Calculated properties

At the PET-MAD level, tetragonal LiYF₄ in I4₁/a (temperature: 1200) shows a mean linear thermal expansion from 300 K to 1200 K in dynamics under a universal potential of 21.4 10⁻⁶/K and a largest less least expansion among the cell's axes, from 300 K to 1200 K, in dynamics under a universal potential of 7.8 10⁻⁶/K.

At the PET-MAD level, monoclinic GeSi₂O₆ in Cm (temperature: 1200) shows a mean linear thermal expansion from 300 K to 1200 K in dynamics under a universal potential of -2.3 10⁻⁶/K.